| Compound | Space group | Case | Theory | Remark | Magnetization M [μ_B/atom] |
|---|---|---|---|---|---|
| CoFeNi$_2$ | #123 | +2% biaxial strain in the (001) plane, other dimensions held | r2SCAN+SOC | - | 1.50 |
| Ca2LaRuO6 | P-1 | - | HSE06 hybrid DFT | not the ground state | 0.30 |